DFT results

| crystal | system | functional | remark | result |
|---|---|---|---|---|
| interstitial C near the interface of Al2O3 on 4H-SiC(0001) | 0.6 Å into the amorphous Al2O3 from interface 2, the C face, (000-1), of 4H-SiC against Al2O3, bonded to 1 C + 1 O at charge +2, bonded to 1 Al + 1 C + 1 O at charge -4 | DFT-HSE06 | one site in one model; one charge is only metastable; includes a wider rearrangement of the stack; this method missed its lab check; includes rebonding | vertical (+1 → 0) level relative to the valence band maximum of 4H-SiC 2.43 eV; relaxation energy after the vertical transition from charge +1 to 0 4.02 eV; configuration coordinate displacement ΔQ for the +1/0 transition 21.3 amu^½ Å |
| interstitial O near the interface of SiO2 on the polar faces of 4H-SiC | 2.2 Å into the 4H-SiC from interface 2, the C face, (000-1), of 4H-SiC against SiO2, bonded to 3 Si at charge +2, bonded to 1 C + 2 Si at charge -2 | DFT-HSE06 | one site in one model; includes a wider rearrangement of the stack; involves a charge that breaks a bond of the interface's own; the defect moves or rebonds away from this site; its depth differs with its charge; this method missed its lab check; includes rebonding | vertical (+2 → +1) level relative to the valence band maximum of 4H-SiC 1.99 eV; relaxation energy after the vertical transition from charge +2 to +1 1.09 eV; vertical (+1 → +2) level relative to the valence band maximum of 4H-SiC 0.16 eV; relaxation energy after the vertical transition from charge +1 to +2 0.74 eV; configuration coordinate displacement ΔQ for the +2/+1 transition 10.7 amu^½ Å |